With r2SCAN+rVV10 shifted to the HSE06 gap, we obtain for MgCd$_2$Se$_2$S (space group Cmc2$_1$, orthorhombic) a calculated onset above band gap of 0.05 eV, an onset of direct absorption at 10 per μm of 3.66 eV, a direct absorption at 589 nm of 0.00 per μm and an efficiency of an ideal solar cell 0.5 μm thick by direct absorption of 12.1 %.

Calculations on Na$_2$PdIBr$_6$ (space group P1, triclinic) with r2SCAN+rVV10 yield a sizes of spin moments (with spin-orbit coupling, Pd) of 0.50 μB.